Simulation summary

Compound, Space group, Case, Theory, Remark, Result
WRuO4, Cmmm, "(100) surface, 10.2 Å film", PBE, -, DOS near EF (about ±0.2 eV) 0.635 states/eV per atom
GaHf, P-6m2, "(11-20) face, 7.8-Å-thick slab", PBEsol, -, DOS near EF (about ±0.2 eV) 0.851 states/eV per atom
NTi, -, "(110) face, 8.9-Å-thick slab", PBE, -, DOS near EF (about ±0.2 eV) 0.397 states/eV per atom
S-phase Al2CuMg, -, "(001) face, 3.6-Å-thick slab", PW91, -, DOS near EF (about ±0.2 eV) 0.827 states/eV per atom
AuCuSn2, -, "(10-10) film, about 7 Å thick, with Ge for the outermost Sn", PBEsol, -, DOS near EF (about ±0.2 eV) 0.419 states/eV per atom
HfMoN2, P-6m2, -, PBEsol, -, DOS near EF (about ±0.2 eV) 0.616 states/eV per atom; mean magnitude of the group velocity on the Fermi surface 2.927 10⁵ m/s; shear modulus (VRH average) 132.3 GPa; Hill Young's modulus EH 348.3 GPa; c11 509.2 GPa; c12 208.4 GPa
Co2Ge2Sr, I4/mmm, "(101) face, 11.2-Å-thick slab", PBEsol, -, DOS near EF (about ±0.2 eV) 0.639 states/eV per atom
MoTi, Cmmm, "(100) face, 10.9-Å-thick slab", PBE, -, DOS near EF (about ±0.2 eV) 1.252 states/eV per atom
AgTi2, I4/mmm, "(110) face, 10.4-Å-thick slab", PBEsol, -, DOS near EF (about ±0.2 eV) 1.514 states/eV per atom
Al2Cu, -, "(101)-oriented film, about 10 Å thick, with platinum in place of the outermost copper", r²SCAN, doubtful, DOS near EF (about ±0.2 eV) 0.346 states/eV per atom
FeB-type BMn, -, "(001) face, 8.1-Å-thick slab", PBEsol, -, DOS near EF (about ±0.2 eV) 0.664 states/eV per atom; spin polarization ratio near the Fermi energy 31.19 %; maximum atom-resolved spin moment 2.092 Bohr magnetons
CaZrCo4Si4, C2/m, "(010) surface, 7.6 Å film", PBE, -, DOS near EF (about ±0.2 eV) 0.677 states/eV per atom